Computed values

InGa2As2Sb (P3m1, trigonal); WC; volume 26.5 Å³/atom
W6PbGe2P3 (Cmm2, orthorhombic); r2SCAN+rVV10; volume 15.6 Å³/atom
SnGe6C (P3m1, trigonal), +2.25% uniaxial strain along [0001]; OFR2; volume 21.5 Å³/atom
InGaP2 (Cm, monoclinic); PET-OMat-S+D3(BJ) (machine-learned potential); volume 22.8 Å³/atom